## 3C-silicon carbide, substitutional Er on the Si site (ErSi), q = -1, without phonon-carrier scattering
r2SCAN + T-matrix and Boltzmann transport results
remark: this method missed its lab check on dopants that give free carriers; the defect's scattering is probably a little low; rough, as it's largely extrapolated to long waves
lattice thermal conductivity κ_L (300 K, 1e21 defects/cm³): 47.3 W/m-K

## alpha-alumina (space group R3̄c, no. 167), substitutional Hf on the Al site (HfAl), +1 charge state, excluding phonon scattering by free carriers, isotropic average
PBEsol (partly with r2SCAN force constants) + T-matrix and Boltzmann transport results
remark: the same calculation in r2SCAN missed its lab check on dopants that give free carriers; the defect's scattering is probably a little low; may not be converged in the phonon mesh
κ_ph (T = 300 K, n_def = 1 × 10¹⁷ cm⁻³): 36.4 W/m-K
lattice thermal conductivity (LTC) with 1 × 10^18 defects/cm^3 at T = 300 K: 36.0 W/m-K
lattice heat conductivity for 1 × 10¹⁹ defects per cubic centimeter at 300 K: 33.6 W/m-K
k_ph (300 K, defect conc. 1e20 cm⁻³): 24.9 W/m-K
lattice thermal conductivity κ_L (300 K, 1e21 defects/cm³): 10.6 W/m-K